PBE0@PBE predicts that an atomically thin sheet of InGaSe2 (on the lattice of InGaS2) (remark: doubtful) has an ionization potential (IP) of 6.4 eV.